First-principles data

Crystal, Case, Functional, Remark, Direction-averaged optical permittivity
polar Pca2₁ phase of ZrO2 with 6.25 cat.% Ba and 6.25 cat.% W, "stress-free, one quasi-random Zr28Ba2W2O64 cell", HSE, not checked against measurements; the polar phase is strongly distorted, 4.67
"tetragonal P42/nmc phase of ZrO2 with Sc on 6.25% of the cation sublattice, 1.56% of O sites vacant for charge compensation and a further 3.12% vacant without compensation", "stress-free, one quasi-random Zr30Sc2O61 cell", r²SCAN, not checked against measurements, 5.42
polar Pca2₁ phase of Hf0.5Zr0.5O2 with 3.12 cat.% La and 3.12 cat.% Ta, "stress-free, one quasi-random Hf15Zr15LaTaO64 cell", HSE, not checked against measurements, 4.56
yttrium-doped tetragonal HfO2 (space group P42/nmc) with Y on 6.25% of its cation sites and compensating vacancies on 1.56% of its O sites, "clamped to the polar phase's (111) plane at -3% biaxial strain, in its own lowest orientation, one quasi-random Hf30Y2O63 cell", r²SCAN, "not checked against measurements; the tetragonal cell is distorted, and is tetragonal only on average", 4.52
"Si-doped t-HfO2 (P42/nmc, 6.25% Si on cation sites)", "clamped to the polar phase's (111) plane at +3% biaxial strain, in its own lowest orientation, one quasi-random Hf30Si2O64 cell", r2SCAN+rVV10, "not checked against measurements; the tetragonal cell is distorted, and is tetragonal only on average", 4.59
t-phase Hf0.5Zr0.5O2 (space group P42/nmc), "clamped to the polar phase's (111) plane at +1% biaxial strain, in its own lowest orientation, one quasi-random Hf16Zr16O64 cell", GGA-PBEsol, not checked against measurements, 5.36
aluminum-doped tetragonal Hf0.5Zr0.5O2 (space group P42/nmc) with Al on 6.25% of its cation sites and compensating vacancies on 1.56% of its O sites, "clamped to the polar phase's (111) plane at +3% biaxial strain, in its own lowest orientation, one quasi-random Hf15Zr15Al2O63 cell", r²SCAN, "not checked against measurements; the tetragonal cell is distorted, and is tetragonal only on average", 4.71
"Si-doped t-ZrO2 (P42/nmc, 6.25% Si on cation sites)", "clamped to the polar phase's (111) plane at +2% biaxial strain, in its own lowest orientation, one quasi-random Zr30Si2O64 cell", r2SCAN+rVV10, "not checked against measurements; the tetragonal cell is distorted, and is tetragonal only on average", 4.92
"gallium and tantalum co-doped ZrO2, monoclinic P21/c polymorph, 12.5% and 12.5% of cation sites respectively", "stress-free, one quasi-random Zr24Ga4Ta4O64 cell", r2SCAN+rVV10, not checked against measurements, 4.90
polar orthorhombic (Pca21) HfO2 with Al on 12.5% of the cation sites and Nb on 12.5% of the cation sites, "stress-free, one quasi-random Hf24Al4Nb4O64 cell", r2SCAN+rVV10, not checked against measurements, 4.76
monoclinic (P21/c) HfO2 with Er on 6.25% of the cation sites and compensating vacancies on 1.56% of the O sites, "stress-free, one quasi-random Hf30Er2O63 cell", GGA-PBEsol, not checked against measurements, 4.87
lanthanum-doped tetragonal ZrO2 (space group P42/nmc) with La on 6.25% of its cation sites and compensating vacancies on 1.56% of its O sites, "clamped to the polar phase's (111) plane at -2% biaxial strain, in its own lowest orientation, one quasi-random Zr30La2O63 cell", r²SCAN, "not checked against measurements; the tetragonal cell is distorted, and is tetragonal only on average", 4.98
tetragonal (P42/nmc) ZrO2, "clamped to the polar phase's (011) plane at -3% biaxial strain, in its own lowest orientation", GGA-PBEsol, not checked against measurements, 5.53
"HfO2:Gd,Ti (P21/c monoclinic), Gd on 12.5% and Ti on 6.25% of cation sites, compensating vacancies on 3.12% of O sites", "stress-free, one quasi-random Hf26Gd4Ti2O62 cell", DFT-LDA, not checked against measurements, 4.99
"monoclinic HfO2, space group P21/c, doped with lutetium (18.8% of cation sites) and containing 4.69% compensating oxygen vacancies", "stress-free, one quasi-random Hf26Lu6O61 cell", DFT-LDA, not checked against measurements, 4.78
"Ge-doped t-Hf0.5Zr0.5O2 (P42/nmc, 6.25% Ge on cation sites)", "clamped to the polar phase's (111) plane at 0% biaxial strain, in its own lowest orientation, one quasi-random Hf15Zr15Ge2O64 cell", r²SCAN, "not checked against measurements; the tetragonal cell is distorted, and is tetragonal only on average", 4.81